{"compound": "N4 Sc3 Zr2", "space_group": "R-3m, No. 166", "method": "r2SCAN", "Fermi-level DOS projected onto Sc 3d orbitals (per eV per Sc atom)": 0.51, "Fermi-level DOS projected onto Zr 4d orbitals (per eV per Zr atom)": 0.48, "Fermi-level DOS projected onto N 2p orbitals (per eV per N atom)": 0.067}
{"compound": "Cu2Au4GaSb", "space_group": "R-3m", "method": "r2SCAN", "Fermi-level DOS projected onto Cu 3d orbitals (per eV per Cu atom)": 0.11, "Fermi-level DOS projected onto Au 5d orbitals (per eV per Au atom)": 0.087, "Fermi-level DOS projected onto Ga 4s orbitals (per eV per Ga atom)": 0.13, "Fermi-level DOS projected onto Ga 4p orbitals (per eV per Ga atom)": 0.30, "Fermi-level DOS projected onto Sb 5s orbitals (per eV per Sb atom)": 0.027, "Fermi-level DOS projected onto Sb 5p orbitals (per eV per Sb atom)": 0.49}